Computed values

1. U2B2N (#166): DFT (r2SCAN) ρ 13.79 g cm⁻³, energy relative to competing phases 68 meV per atom, cohesive energy of the solid 6.52 eV atom⁻¹, DOS at EF 0.74 per eV per atom
2. Ba3AcFe4O12 (#229): r²SCAN+U ρ 7.02 g cm⁻³, energy relative to competing phases 9 meV per atom, DOS at EF 0.13 per eV per atom
3. Ti3BC (#166): DFT (r2SCAN) ρ 4.48 g cm⁻³, energy relative to competing phases 51 meV per atom, cohesive energy of the solid 6.33 eV atom⁻¹, DOS at EF 0.60 per eV per atom
4. Mn3Sn2Sb (#63): DFT (r2SCAN) ρ 6.94 g cm⁻³, cohesive energy of the solid 3.21 eV atom⁻¹, DOS at EF 0.321 per eV per atom
5. Cs2ZrAs2 (Ibam): r²SCAN+rVV10 ρ 4.26 g cm⁻³, cohesive energy of the solid 3.62 eV atom⁻¹
6. TlCuSb2Te4 (#36): DFT (PBEsol) ρ 7.07 g cm⁻³
7. TaSbO4 (#52): DFT (r2SCAN) ρ 7.42 g cm⁻³, energy relative to competing phases -34 meV per atom, cohesive energy of the solid 6.07 eV atom⁻¹ [measured: TaSbO4 (stibiotantalite, Pna21): density = 7.583 g/cm³ (synthetic, calculated from X-ray cell)]
8. orthorhombic CuGeO3 (Pmma): DFT (r2SCAN) ρ 5.03 g cm⁻³, energy relative to competing phases 32 meV per atom, cohesive energy of the solid 4.62 eV atom⁻¹ [measured: density = 5.1 g/cm³ (300 K)]
9. Li4CoNiN2 (#191): DFT (r2SCAN) ρ 3.34 g cm⁻³, cohesive energy of the solid 3.51 eV atom⁻¹, DOS at EF 0.21 per eV per atom
10. Cu3ScS3 (#148): r²SCAN+rVV10 ρ 4.91 g cm⁻³, energy relative to competing phases 8 meV per atom, cohesive energy of the solid 4.64 eV atom⁻¹
11. V15Bi (#202): DFT (PBEsol) ρ 7.37 g cm⁻³, DOS at EF 1.08 per eV per atom
12. TlYI4 (#14): DFT (r2SCAN) ρ 4.58 g cm⁻³, energy relative to competing phases 21 meV per atom, cohesive energy of the solid 3.20 eV atom⁻¹
13. Na2Mn9O18 (#55): r²SCAN+U ρ 4.37 g cm⁻³, energy relative to competing phases 48 meV per atom
14. Ni4Co2U2O11 (I4/mmm): r²SCAN+U ρ 7.07 g cm⁻³
15. Au3In (I4/mmm): DFT (r2SCAN) ρ 15.95 g cm⁻³, energy relative to competing phases 8 meV per atom, cohesive energy of the solid 3.30 eV atom⁻¹, DOS at EF 0.29 per eV per atom
16. double perovskite Ba2ZnWO6: DFT (PBE) ρ 7.47 g cm⁻³, energy relative to competing phases 6 meV per atom, cohesive energy of the solid 5.64 eV atom⁻¹
17. CsCl-type CsI (#221): r²SCAN+rVV10 ρ 4.62 g cm⁻³, cohesive energy of the solid 2.92 eV atom⁻¹ [measured: density = 4.51 g/cm³ (298 K, unactivated), cohesive energy = 2.67 eV per atom (bcc)]
18. Co4Sb3As9 (R3): DFT (PBE) ρ 6.93 g cm⁻³, cohesive energy of the solid 3.67 eV atom⁻¹, DOS at EF 0.00 per eV per atom
19. Li2Mn3O4 (#166): DFT (r2SCAN) ρ 4.56 g cm⁻³, cohesive energy of the solid 4.59 eV atom⁻¹
20. Ra2LuSbO6 (#225): DFT (r2SCAN) ρ 9.28 g cm⁻³, cohesive energy of the solid 5.56 eV atom⁻¹
21. MnTi2O4F3 (#47): r²SCAN+rVV10 ρ 3.78 g cm⁻³, energy relative to competing phases 93 meV per atom, cohesive energy of the solid 5.85 eV atom⁻¹, DOS at EF 0.23 per eV per atom
22. CsFeO2 (#92): PBE+U ρ 4.74 g cm⁻³
23. PaRhAs (#194), no spin: DFT (r2SCAN) ρ 11.62 g cm⁻³, cohesive energy of the solid 5.93 eV atom⁻¹, DOS at EF 1.239 per eV per atom
24. Lu3O4Cl (#166): DFT (r2SCAN) ρ 8.64 g cm⁻³, energy relative to competing phases 58 meV per atom, cohesive energy of the solid 6.78 eV atom⁻¹
25. FrAtBr (#65): DFT (r2SCAN) ρ 5.38 g cm⁻³, energy relative to competing phases 23 meV per atom
26. NaBF4 (#180): DFT (r2SCAN) ρ 2.23 g cm⁻³, energy relative to competing phases 10 meV per atom, cohesive energy of the solid 4.97 eV atom⁻¹ [measured: NaBF4 (orthorhombic, Cmcm): density = 2.47 g/cm³]
27. Tl2CdSnTe4 (#121): DFT (r2SCAN) ρ 7.02 g cm⁻³, energy relative to competing phases -7 meV per atom
28. CsOsF6 (#148): DFT (r2SCAN) ρ 5.09 g cm⁻³, energy relative to competing phases -173 meV per atom, cohesive energy of the solid 4.19 eV atom⁻¹
29. GdB12 (#225): DFT (PBE) ρ 4.50 g cm⁻³, energy relative to competing phases 3 meV per atom, cohesive energy of the solid 6.30 eV atom⁻¹, DOS at EF 0.09 per eV per atom [measured: density = 4.475 g/cm³ (cubic, theoretical density)]
30. CeAl2 (#191): DFT (r2SCAN) ρ 4.72 g cm⁻³, energy relative to competing phases 62 meV per atom, cohesive energy of the solid 4.18 eV atom⁻¹, DOS at EF 0.98 per eV per atom [measured: CeAl2 (Fd-3m): density = 4.924 g/cm³ (X-ray density)]
31. RbFeSi2O6 (#43): DFT (PBE) ρ 2.81 g cm⁻³, energy relative to competing phases 33 meV per atom, cohesive energy of the solid 5.61 eV atom⁻¹
32. RbLaNb2O7 (P4/mmm): DFT (r2SCAN) ρ 5.15 g cm⁻³, energy relative to competing phases 20 meV per atom, cohesive energy of the solid 6.49 eV atom⁻¹